Calculated properties

When lithium gallium sulfide [Pmmm, no. 47] is calculated with PET-OMAD-S (machine-learned potential), the ΔHf is -0.63 eV atom⁻¹.
When VTaC2 [P-6m2] is calculated with GGA-PBE, the ΔHf is -0.40 eV atom⁻¹.
We ran r2SCAN+rVV10 on W2GeSi3 [Pm] (remark: doubtful: it includes the strain energy of another functional's geometry) and found that its ΔHf is -0.21 eV atom⁻¹.
When In₄TeSe₂S [Cm, no. 8] is calculated with GGA-PBE, the ΔHf is -0.39 eV atom⁻¹.
When InGaSe₃ [Cm, no. 8] is calculated with LDA, the ΔHf is -0.44 eV atom⁻¹.
When a freestanding sheet of WRe₂S₆ is calculated with MACE-MPA-0 (machine-learned potential), the ΔHf is -0.57 eV atom⁻¹.
We ran PBEsol+D3 on PbSi₃C₂Ge₂ [P3m1, no. 156] and found that its ΔHf is 0.54 eV atom⁻¹.
When MnP-type palladium monogermanide [Pnma, no. 62] is calculated with GGA-PBE, the ΔHf is -0.46 eV atom⁻¹.
We ran GGA-PBE on HfMo₃N₄ [P2/m, no. 10] and found that its ΔHf is -0.66 eV atom⁻¹.
We ran MACE-MPA-0 (machine-learned potential) on Sn₂MgO₃ [P4/nmm, no. 129] (remark: doubtful: it includes the strain energy of another functional's geometry) and found that its ΔHf is -1.76 eV atom⁻¹.
When BaPbP [P6̄m2, no. 187] is calculated with GGA-PBEsol, the ΔHf is -0.60 eV atom⁻¹.
We ran rev-vdW-DF2 on Sr₃Zr₂O₇ [I4/mmm, no. 139] (remark: doubtful: it includes the strain energy of another functional's geometry) and found that its ΔHf is -3.42 eV atom⁻¹.
When LaRhGe₃ [I4mm, no. 107] is calculated with rSCAN (remark: doubtful: it includes the strain energy of another functional's geometry), the ΔHf is -0.79 eV atom⁻¹.
When Mg₂NF [P3̄m1, no. 164] is calculated with r²SCAN, the ΔHf is -1.78 eV atom⁻¹.
We ran r²SCAN on V₂TaWC₄ [C2/m, no. 12] (remark: doubtful: it includes the strain energy of another functional's geometry) and found that its ΔHf is -0.42 eV atom⁻¹.
When MnFeCoAl [F4̄3m, no. 216] is calculated with GGA-PBE (remark: doubtful: it includes the strain energy of another functional's geometry), the ΔHf is -0.23 eV atom⁻¹.
We ran r²SCAN on TiTaN₂ [R3̄m, no. 166] and found that its ΔHf is -1.50 eV atom⁻¹.
When AlSbNP [P3m1, no. 156] is calculated with WC (remark: doubtful: it includes the strain energy of another functional's geometry), the ΔHf is -0.22 eV atom⁻¹.
We ran rev-vdW-DF2 on Sn₂ZnO₃ [P4mm, no. 99] and found that its ΔHf is -1.33 eV atom⁻¹.
We ran WC on ScInAl2O6 [R3] (remark: doubtful: it includes the strain energy of another functional's geometry) and found that its ΔHf is -2.78 eV atom⁻¹.
We ran GGA-PBEsol on YGaN2 [R-3m] and found that its ΔHf is -0.94 eV atom⁻¹.
We ran GGA-PBEsol on Co₃Pd₂ [I4/mmm, no. 139] (ferromagnetic) and found that its ΔHf is 0.07 eV atom⁻¹.
When SnZnSeTe [R3m, no. 160] is calculated with LDA (remark: doubtful: it includes the strain energy of another functional's geometry), the ΔHf is -0.24 eV atom⁻¹.
We ran MACE-MPA-0+D3(BJ) (machine-learned potential) on lead metagermanate [Cmcm, no. 63] and found that its ΔHf is -1.54 eV atom⁻¹.